- CoCp adsorbed on Co/Si-terminated CoSi(100): rev-vdW-DF2 (remark: this method missed its lab check) formation energy relative to Co(s), CH4(g) and H2(g) 4.28 eV
- bare Ag(111) following chlorine adsorption, 3.5 × 10¹⁴ cm⁻² Cl added, removal of one surface atom as AgCl(g), 0.86 nm² cell: r2SCAN+rVV10 (remark: not checked against measurements; an upper bound) lowest removal energy found among the sites, with any ligands supplied by the surface 3.76 eV
- clean Pt(111), bis(ethylbenzene)molybdenum adsorbed, 1.07 nm² cell: rev-vdW-DF2//r2SCAN+rVV10 (remark: this method missed its lab check on desorption; a structure isn't fully relaxed; crowded by its periodic images; its electronic state is in doubt; the adsorbed molecule has a nearly broken bond) adsorption energy of the intact molecule, negative when bound -2.86 eV
- InGaZnO4 with an amorphous structure, Ga atom (bonded to 4 O; 2.93 Å from the defect) at interstitial H (charge +1; as a hydroxyl; nearest metals Ga at 2.4 Å, Zn at 2.5 Å, Zn at 2.7 Å, Zn at 2.8 Å and Ga at 2.9 Å): HSE06 on r2SCAN geometries (remark: such values missed their lab check; a learned potential made the glass; includes a lasting rearrangement of the glass; the sign means little, as η is near 1) nuclear quadrupole coupling constant C_Q of ⁷¹Ga -11.6 MHz